DFT results

crystal; space group; functional; shear modulus of elasticity [GPa]; Young's modulus (Y) [GPa]
alpha-divanadium carbide; -; LDA; 133; 344
BaCuO2; Cmcm; r²SCAN; 32; 85
PbGeS2; P21/m; r²SCAN+rVV10; 20; 50
Cr₂NbO₆; P4₂/mnm, no. 136; r²SCAN; 114; 294
CPbZr₃; Pnma, no. 62; r²SCAN; 36; 98
D022 HfAl3; I4/mmm; r²SCAN+rVV10; 95; 224
C₃Sn₂Ti₅; R3̄m, no. 166; r²SCAN; 114; 277
Ag₂Au₃Ba; Cmcm, no. 63; r²SCAN; 21; 56
B₃CrMn; Cmcm, no. 63; r²SCAN; 202; 470
NbTe₃; Cmcm, no. 63; r²SCAN; 21; 53
mullite-type Bi₂Fe₄O₉; -; r²SCAN; 45; 115
BaPb₃; P6₃/mmc, no. 194; r²SCAN; 14; 35
Hf3Zn11; Cmmm; r²SCAN; 51; 132
NiAs-type niobium monosulfide; -; r²SCAN; 104; 263
In₇O₃₂OsV₈; C2/m, no. 12; r²SCAN; 46; 117
O3-potassium chromium disulfide; -; r²SCAN+rVV10; 41; 101
LiO₂Ta; P6₃/mmc, no. 194; r²SCAN+U; 118; 290
Ta13W3; Pm-3m; r²SCAN; 67; 184
ilmenite-type magnesium metastannate; R3̄, no. 148; r²SCAN+rVV10; 86; 220
TmZn₂; Imma, no. 74; r²SCAN; 51; 127
Ba₂CuN₂Ni₂; Cmce, no. 64; r²SCAN; 26; 71
Ca₂Ge₃O₈; C2/m, no. 12; PBEsol; 61; 161
C₃Sn₂Zr₅; R3̄m, no. 166; PBEsol; 102; 251
columbite-type NiV2O6; Pbcn; r²SCAN+U+rVV10; 80; 209
Hf₂SbSc; I4̄, no. 82; r²SCAN; 52; 133
Lu2RhHg; P4/mmm; r²SCAN; 31; 85
N₄Ni₇Sr₃; Immm, no. 71; r²SCAN; 43; 113
MoO₅Y₂; Pnma, no. 62; r²SCAN+U; 110; 279
LaVSb3; Pbcm; r²SCAN+rVV10; 41; 103
Bi₃Ge₆O₁₈Pd; P1, no. 1; r²SCAN; 30; 73
In₂LaNi₃; P6̄2m, no. 189; r²SCAN; 34; 93
lithiotantite (LiO₈Ta₃); -; r²SCAN+rVV10; 73; 183